First-principles data

DFT-PBE predicts that a (11-20)-oriented surface of hexagonal tungsten mononitride [P-6m2, No. 187] (11.5 Å film) has a surface energy γ of 1.65 J m-2.
DFT (LDA) gives a (11-20)-oriented surface of AlInAsSb [P3m1, No. 156] (8.7 Å film) (remark: doubtful: it includes the strain energy of another functional's geometry) a surface energy γ of 0.59 J m-2.
DFT-r2SCAN predicts that a (001)-oriented surface of epsilon-FeSi-type nickel monosilicide (8.9 Å film) has a surface energy γ of 0.90 J m-2.
MACE-MPA-0 (machine-learned potential) gives the (110) surface of TaNbRu2 [P4/mmm] (6.5 Å film) a surface energy γ of 2.18 J m-2.
DFT-PBEsol predicts that a (11-20)-oriented surface of AlGaNAs [R3m, No. 160] (5.4 Å film) has a surface energy γ of 0.58 J m-2.
DFT-PBEsol predicts that a (110)-oriented surface of CsCl-type iron rhodium (12.8 Å film) (remark: doubtful: it includes the strain energy of another functional's geometry) has a surface energy γ of 2.24 J m-2.
PET-OMat-S (machine-learned potential) gives a (001)-oriented surface of Sc$_2$YN$_3$ [Immm, No. 71] (4.9 Å film) a surface energy γ of 3.10 J m-2.
DFT-r2SCAN predicts that a (001)-oriented surface of lanthanum yttrium oxide (LaYO$_3$) [C2/m, No. 12] (5.7 Å film) has a surface energy γ of 0.80 J m-2.